First-principles data

W(110) surface reaction step Al(CH3)2(s) + WBr5(s) → Al(CH3)2Br(s) + WBr4(s), with (s) denoting an adsorbed surface species by rev-vdW-DF2 (remark: the saddle is mainly another motion than the bond's breaking; a reactant or product has no intact minimum; further bonds break past the saddle) => W-Br distance in the transition state (breaking bond) 2.68 Å, Al-Br distance in the transition state (forming bond) 3.33 Å, magnitude of the transition state's imaginary frequency (rigid slab) 35 cm-1, net Bader charge on the adsorbate in the transition state -1.17 e, zero-point correction to the forward barrier -0.01 eV